Calculated properties

- tetragonal CHN (I4mm), at 2 GPa: optB86b-vdW calculated band gap 5.97 eV
- Pb2STe (Amm2): DFT-HSE06 calculated band gap 0.62 eV
- Au1 Bi1 Te1 (C2/c), +0.8% biaxial strain in the (001) plane: PBEsol0 calculated band gap 0.89 eV
- Al1 O8 Sc1 Ta2 (P2): DFT-HSE06 calculated band gap 5.17 eV
- Ca2 In1 La1 S4 (P2/m): r²SCANh calculated band gap 0.51 eV
- hcp Cu, +4.5% biaxial strain in the (0001) plane, other dimensions held: sX-LDA calculated band gap 0.00 eV; vs expt.: unstrained Cu (Fm-3m): band gap 0 eV (a metal, no gap)
- Cr1 Ir6 V1 (P4/mmm): mTASK calculated band gap 0.00 eV
- Cs1 Mg1 Na1 Pb1 (Ama2): DFT-PBEsol calculated band gap 0.00 eV
- C2H3AuClN (P21/m): HSE06+D3(BJ) calculated band gap 4.58 eV
- Fe4 Hg1 Ta1 (F-43m): SOGGA11 calculated band gap 0.00 eV
- Fe1 Ni1 (R-3m): WC calculated band gap 0.00 eV
- rhombohedral KNbO3, +2.25% shear strain between [11-20] and [1-100]: DFT-HSE06 calculated band gap 3.78 eV